optB88-vdW//rev-vdW-DF2 run on O2 dissociation (O2* → 2 O*) on Ru(0001) with 5.9 preadsorbed CH3 per nm², 1.02 nm² cell (remark: the same calculation in rev-vdW-DF2 missed its lab check on clean surfaces' barriers; any barrier to entering the layer is left out) finished: energy of the transition state relative to the gas-phase reactant = -2.48 eV
optB88-vdW//rev-vdW-DF2 run on MoF6* dissociation to MoF5* + F* on O/Mo(321) with 10.8 O atoms/nm², 1.11 nm² cell (remark: the same calculation in rev-vdW-DF2 missed its lab check on clean surfaces' barriers; the layer rearranges into a higher form than its reference, and a lower one may exist; further bonds break past the saddle) finished: energy of the transition state relative to the gas-phase reactant = -1.64 eV
optB88-vdW//rev-vdW-DF2 run on the reaction CH3CH(CH3)OH* → CH3CH(CH3)O* + H* on Rh(111) precovered with 1.9 (EtCp) per nm², 1.57 nm² cell (remark: the same calculation in rev-vdW-DF2 missed its lab check on clean surfaces' barriers; any barrier to entering the layer is left out) finished: energy of the transition state relative to the gas-phase reactant = -0.16 eV
rev-vdW-DF2 run on CH3OH* dissociation to CH2OH* and H* on the Ir(111) surface with 1.9 preadsorbed EtCp ligands per nm², 1.61 nm² cell (remark: this method missed its lab check on clean surfaces' barriers; any barrier to entering the layer is left out) finished: energy of the transition state relative to the gas-phase reactant = 0.15 eV